Calculations on RbZn₄As₃ (P4/mmm) with hybrid DFT (HSE06) yield a bulk modulus calculated with the HSE06 hybrid functional of 35 GPa, a shear modulus (HSE06) of 20 GPa and an elastic modulus E at the HSE06 level of 50 GPa.

Calculations on Mg2Al2SbSe5 (R-3m) with r²SCAN+rVV10 yield a ρ of 4.19 g/cm³, a signed distance to the hull of all other phases (positive above) of 31 meV/atom and a cohesion energy of 3.81 eV atom⁻¹.

Calculations on CrTiO3 (R3c) with r²SCAN+rVV10 yield an energy by which FM order is favored over the best competing order of 68.7 meV per magnetic atom.

With DFT (r2SCAN), we obtain for Ti₃B₄C (P6₃/mmc) a calculated Eg of 0.00 eV.

With DFT (r2SCAN), we obtain for Cu3Hg(OH)6Cl2 (R-3m) a calculated Eg of 1.51 eV.

With r²SCAN+rVV10, we obtain for NaIn(TeO₃)₂ (Pbca) an elastic shear modulus of 30 GPa and a Young's modulus of 76 GPa.

Calculations on Sc₂CuAl₃ (P6₃/mmc) with DFT (r2SCAN) yield a bulk modulus B0 of 100 GPa.

With DFT (PBE), we obtain for Li₂OH₃F₃ (Cmc2₁) a magnetic moment per atom of 0.00 Bohr magnetons per atom.